DFT results

Calculations on Ir2Cu in P2/m with GGA-PBEsol yield a ⟨d⟩ from the Ir site to its 12 NNs of 2.668 Å. Calculations on Ir2Co8Ni in C2/m with r2SCAN meta-GGA yield a ⟨d⟩ from the Ir site to its 12 NNs of 2.583 Å. Calculations on Ir4PtNi in Pm with r2SCAN meta-GGA yield a ⟨d⟩ from the Ir site to its 12 NNs of 2.704 Å. With r2SCAN meta-GGA, we obtain for TaIr6Ni2 in C2/m a ⟨d⟩ from the Ir site to its 12 NNs of 2.697 Å.